Computed values

Crystal, Space group, System, Method, Result
YLuO3, R-3, -, HISS, CBM effective mass 0.46 m0
La₃PSe₂, "C2/m, monoclinic", "neutral V_Se (site 2 of 3), 36-atom cell, from the pure elements", r²SCAN, E_form 5.05 eV
Ag5PO4Te, P4/nmm, "Sb substituting for Te, 1 in 4", GGA-PBEsol, energy of substitution 0.39 eV
NbAu₂Ag, "R3m, rhombohedral", "(112̄0) facet, 4.4 Å film", r²SCAN, specific surface energy 1.28 J/m^2